{"formula": "C dangling bond (backed by three C) near the SiO2/diamond(111) interface", "case": "0.7 Å into the diamond from interface 1, total charge 0, reaction: C• + H2O → C-OH + H", "xc": "HSE06 + transition-state theory with a kT/h prefactor", "remark": "one path at one site in one model; not checked against measurements", "decadic logarithm of the forward rate constant in 1/s, corrected for zero-point energy, at 125 °C": -25.7, "decadic logarithm of the forward rate constant in 1/s, corrected for zero-point energy, at 400 °C": -9.7, "log10 of the reverse-reaction rate per second with zero-point vibrational energy correction, 125 °C": 2.3, "log10 of the reverse-reaction rate per second with zero-point vibrational energy correction, 400 °C": 6.9}
{"formula": "a-Ga-Zn-O (cation ratio Ga:Zn = 5:1)", "case": "nearest metal to an H on metal at interstitial H (charge -1)", "xc": "HSE06 on r2SCAN geometries", "remark": "such values missed their lab check; a learned potential made the glass; some sites include a lasting rearrangement of the glass; most sites probably have a lower form", "largest absolute ⁷¹Ga NQCC (C_Q) across 26 sites where that atom is Ga [MHz]": 36.5, "1σ spread of the ⁷¹Ga NQCC (C_Q, absolute value) across 26 Ga-occupied sites [MHz]": 7.6, "average magnitude of ⁷¹Ga C_Q in GaO_3H_1 environments (11 sites) [MHz]": 22.1, "average magnitude of ⁷¹Ga C_Q in GaO_4H_1 environments (13 sites) [MHz]": 23.3}